Calculated properties

With SevenNet-l3i5+D3(BJ) (machine-learned potential), we obtain for MgZn2F6 (No. 162) a Hill-averaged shear modulus GH of 39.78 GPa, an E_VRH of 104.6 GPa, a second-order elastic constant C11 of 154.7 GPa, a second-order elastic constant C12 of 79.48 GPa, a second-order elastic constant C13 of 72.60 GPa and a second-order elastic constant C33 of 107.3 GPa.
With DFT-LDA, we obtain for CoNiAg (No. 107) an atomic volume of 12.1 Å³ per atom.
With PET-OMat-S (machine-learned potential), we obtain for Pb2MgS3 (P-3m1) a Hill-averaged shear modulus GH of 29.53 GPa, an E_VRH of 75.60 GPa, a second-order elastic constant C11 of 83.82 GPa, a second-order elastic constant C12 of 36.08 GPa, a second-order elastic constant C13 of 44.19 GPa and a second-order elastic constant C33 of 103.8 GPa.
Calculations on Ga3AlN4 (P-43m) with DFT (PBEsol) yield a lowest Γ-point phonon frequency excluding acoustic modes (imaginary reported as negative) of 189.1 cm-1, a lattice thermal conductivity (κxx + κyy + κzz)/3 at room temperature of 117.5 W/mK and a directionally averaged lattice thermal conductivity at room temperature without isotope scattering of 130.2 W/mK.